{"compound": "B19 VPt", "space_group": "Pmma", "system": "(001) surface, 14.2 Å film", "method": "r²SCAN+SOC", "remark": "doubtful: it includes the strain energy of another functional's geometry", "specific surface energy [J/m^2]": 2.1}